Calculated properties

Q: What does B2GP-PLYP-D3(BJ)//ωB97X-D3(BJ) give for the gas-phase dissociative electron attachment e⁻ + As(OMe)3 → As(OMe)2 + OCH3⁻ (remark: not checked against measurements)?
A: The thermochemical threshold energy at 0 K is 1.81 eV.

Task: estimate the PBE0-D3(BJ)//ωB97X-D3(BJ) result for the gas-phase dissociative ionization e⁻ + Ga(dmae) → Ga⁺ + dmae + 2 e⁻ (dmae: 2-dimethylaminoethoxo) (remark: not checked against measurements).
Answer: thermochemical threshold energy at 0 K 10.24 eV

Task: estimate the r²SCAN-D4//ωB97X-D3(BJ) result for the gas-phase ion-pair formation e⁻ + GaMe2Cl → GaMeCl⁺ + CH3⁻ + e⁻ (remark: not checked against measurements).
Answer: thermochemical threshold energy at 0 K 10.16 eV

Q: What does r²SCAN-D4//ωB97X-D3(BJ) give for the CF2⁻ + CF channel of dissociative attachment to C2F3 in the gas phase (parent molecule: trifluorovinyl radical) (remark: not checked against measurements)?
A: The thermochemical threshold energy at 0 K is 2.74 eV.

Q: What does PBE0-D3(BJ)//ωB97X-D3(BJ) give for the gas-phase dissociative ionization e⁻ + WCl2(NH2) → WCl(NH2) + Cl⁺ + 2 e⁻ (remark: not checked against measurements; a ground state's spin is unsure)?
A: The thermochemical threshold energy at 0 K is 17.58 eV.

Task: estimate the PBE0-D3(BJ)//ωB97X-D3(BJ) result for the electron-induced dipolar dissociation of gaseous Ir(NH2)3 into Ir(NH2)2⁺ and NH2⁻ (remark: not checked against measurements; a ground state's spin is unsure).
Answer: thermochemical threshold energy at 0 K 10.79 eV

Q: What does B2GP-PLYP-D3(BJ)//ωB97X-D3(BJ) give for the gas-phase ion-pair formation e⁻ + Mn(MeCp)(CO)3 → Mn(CO)3⁺ + MeCp⁻ + e⁻ (remark: not checked against measurements; the double hybrid and the other functionals disagree)?
A: The thermochemical threshold energy at 0 K is 11.25 eV.

Task: estimate the r²SCAN-D4//ωB97X-D3(BJ) result for the gas-phase dissociative ionization e⁻ + POBr2 → POBr⁺ + Br + 2 e⁻ (remark: not checked against measurements).
Answer: thermochemical threshold energy at 0 K 11.88 eV

Task: estimate the ωB97M-V//ωB97X-D3(BJ) result for the gas-phase dissociative electron attachment e⁻ + NBr2 → NBr⁻ (as loosely held pieces) + Br (remark: not checked against measurements).
Answer: thermochemical threshold energy at 0 K 0.24 eV

Q: What does B2GP-PLYP-D3(BJ)//ωB97X-D3(BJ) give for the gas-phase dissociative electron attachment e⁻ + Co(CO)(NO)(NCMe) → Co(CO)(NCMe) + NO⁻ (NCMe: acetonitrile) (remark: not checked against measurements; the double hybrid and the other functionals disagree; spin-contaminated)?
A: The thermochemical threshold energy at 0 K is 0.65 eV.

Q: What does B2GP-PLYP-D3(BJ)//ωB97X-D3(BJ) give for the gas-phase dissociative ionization e⁻ + Ru(C2H4)(CO) → Ru(CO)⁺ + C2H4 + 2 e⁻ (remark: not checked against measurements; a ground state's spin is unsure)?
A: The thermochemical threshold energy at 0 K is 9.40 eV.

Q: What does PBE0-D3(BJ)//ωB97X-D3(BJ) give for the gas-phase EI fragmentation pathway CoF(CO) + e⁻ → [CoF]⁺ + CO + 2e⁻ (remark: not checked against measurements)?
A: The thermochemical threshold energy at 0 K is 10.67 eV.

Q: What does B2GP-PLYP-D3(BJ)//ωB97X-D3(BJ) give for the gas-phase DEA reaction SnH2 + e⁻ → SnH⁻ + H (remark: not checked against measurements)?
A: The thermochemical threshold energy at 0 K is 1.41 eV.

Task: estimate the r²SCAN-D4//ωB97X-D3(BJ) result for the C2H4⁺ + H + 2e⁻ channel in electron ionization of gaseous C2H5 (parent molecule: ethyl radical) (remark: not checked against measurements).
Answer: thermochemical threshold energy at 0 K 11.93 eV

Task: estimate the PBE0-D3(BJ)//ωB97X-D3(BJ) result for gas-phase dissociative attachment (e + AlH(NH2) → NH2⁻ + AlH) (remark: not checked against measurements).
Answer: thermochemical threshold energy at 0 K 2.58 eV

Q: What does PBE0-D3(BJ)//ωB97X-D3(BJ) give for the gas-phase dissociative electron attachment e⁻ + SiF2(NHMe) → SiF2⁻ + NHMe (remark: not checked against measurements)?
A: The thermochemical threshold energy at 0 K is 1.91 eV.

Q: What does ωB97M-V//ωB97X-D3(BJ) give for the gas-phase ion-pair formation e⁻ + HMe-amd → CH3NC(CH3)NH⁺ (rearranged) + CH3⁻ + e⁻ (parent molecule: N,N'-dimethylacetamidine) (remark: not checked against measurements)?
A: The thermochemical threshold energy at 0 K is 9.61 eV.

Task: estimate the CCSD(T)//ωB97X-D3(BJ) result for the gas-phase dissociative ionization e⁻ + Si(NH2)(OMe)2 → Si(NH2)(OMe)⁺ + OCH3 + 2 e⁻ (remark: not checked against measurements).
Answer: thermochemical threshold energy at 0 K 11.20 eV

Task: estimate the PBE0-D3(BJ)//ωB97X-D3(BJ) result for the SiOCl⁺ + Br + 2e⁻ channel in electron ionization of gaseous SiOClBr (remark: not checked against measurements).
Answer: thermochemical threshold energy at 0 K 13.00 eV

Q: What does CCSD(T)//ωB97X-D3(BJ) give for the electron-induced dipolar dissociation of gaseous LaO(OH) into LaO⁺ and OH⁻ (remark: not checked against measurements)?
A: The thermochemical threshold energy at 0 K is 8.11 eV.

Task: estimate the r²SCAN-D4//ωB97X-D3(BJ) result for the gas-phase EI fragmentation pathway HfF3(NH3) + e⁻ → [HfF3]⁺ + NH3 + 2e⁻ (remark: not checked against measurements).
Answer: thermochemical threshold energy at 0 K 8.96 eV

Task: estimate the B2GP-PLYP-D3(BJ)//ωB97X-D3(BJ) result for the Rh(CO)4⁺ + H + 2e⁻ channel in electron ionization of gaseous RhH(CO)4 (remark: not checked against measurements).
Answer: thermochemical threshold energy at 0 K 9.62 eV

Q: What does B2GP-PLYP-D3(BJ)//ωB97X-D3(BJ) give for the gas-phase EI fragmentation pathway SiF3(SH) + e⁻ → [SiF3]⁺ + SH + 2e⁻ (remark: not checked against measurements)?
A: The thermochemical threshold energy at 0 K is 13.16 eV.

Task: estimate the B2GP-PLYP-D3(BJ)//ωB97X-D3(BJ) result for the gas-phase ion-pair formation e⁻ + LaCl3(SMe2) → LaCl2(SMe2)⁺ + Cl⁻ + e⁻ (remark: not checked against measurements).
Answer: thermochemical threshold energy at 0 K 7.15 eV

Q: What does PBE0-D3(BJ)//ωB97X-D3(BJ) give for the MoOCl2⁺ + Cl + 2e⁻ channel in electron ionization of gaseous MoOCl3 (remark: not checked against measurements)?
A: The thermochemical threshold energy at 0 K is 12.55 eV.

Q: What does PBE0-D3(BJ)//ωB97X-D3(BJ) give for electron-impact dissociative attachment of WO2(NH2)2 gas forming WO(NH2)2 and O⁻ (remark: not checked against measurements)?
A: The thermochemical threshold energy at 0 K is 5.80 eV.

Q: What does r²SCAN-D4//ωB97X-D3(BJ) give for the gas-phase dissociative ionization e⁻ + IrCp(C2H4) → IrCp⁺ + C2H4 + 2 e⁻ (remark: not checked against measurements)?
A: The thermochemical threshold energy at 0 K is 9.59 eV.

Task: estimate the r²SCAN-D4//ωB97X-D3(BJ) result for the gas-phase dissociative electron attachment e⁻ + Mo(allyl)3 → Mo(allyl)2 + allyl⁻ (remark: not checked against measurements; a ground state's spin is unsure).
Answer: thermochemical threshold energy at 0 K 2.11 eV

Task: estimate the PBE0-D3(BJ)//ωB97X-D3(BJ) result for the gas-phase dissociative ionization e⁻ + CH2tBu → CH3C(CH)(CH3)2 + H⁺ + 2 e⁻ (parent molecule: neopentyl radical) (remark: not checked against measurements; a ground state's spin is unsure).
Answer: thermochemical threshold energy at 0 K 18.15 eV

Q: What does ωB97M-V//ωB97X-D3(BJ) give for the gas-phase dissociative ionization e⁻ + GaCl3(thf) → GaCl3 + THF⁺ + 2 e⁻ (thf: tetrahydrofuran) (remark: not checked against measurements)?
A: The thermochemical threshold energy at 0 K is 10.45 eV.

Q: What does PBE0-D3(BJ)//ωB97X-D3(BJ) give for the gas-phase dissociative ionization e⁻ + CH2OMe → CH3OCH⁺ + H + 2 e⁻ (parent molecule: methoxymethyl radical) (remark: not checked against measurements)?
A: The thermochemical threshold energy at 0 K is 11.67 eV.

Task: estimate the CCSD(T)//ωB97X-D3(BJ) result for the gas-phase dissociative ionization e⁻ + n-C6H14 → nPr⁺ (rearranged) + nPr + 2 e⁻ (parent molecule: hexane).
Answer: thermochemical threshold energy at 0 K 11.03 eV